{"compound": "Fe2Pt3Mn2", "space_group": "C2/m", "method": "r²SCAN", "remark": "not the ground state", "N(E) within ~0.2 eV of E_F [states/eV per atom]": 0.509, "spin polarisation near the Fermi level [%]": -39.12, "largest local magnetic moment (spin contribution) [Bohr magnetons]": 4.025}
{"compound": "VNi2Si3", "space_group": "R3m", "method": "r²SCAN", "E_f [eV/atom]": -0.36}